Simulation summary

[DD-RSH-CAM] Al7BN8 (space group Cm, monoclinic), K interstitial defect, ordered alloy (remark: the guest may have taken a host atom's site; this charge state isn't settled): distance from the K atom to its nearest neighbour, N (charge -1) = 2.39 Å, distance from the K atom to its nearest neighbour, N (charge -3) = 2.37 Å